With rev-vdW-DF2, we obtain for Cu(111) with adsorbed cyclo-CH2CH2CHCHCH a shortest bond from adsorbate C to surface Cu of 2.09 Å and a longest C-C bond length within the adsorbate of 1.55 Å.